{"formula": "Na₆PdI₈", "sg": "No. 139", "xc": "r2SCAN+rVV10", "density [g/cm³]": 4.19, "energy above competing phases [meV/atom]": 40, "cohesive energy [eV/atom]": 2.72}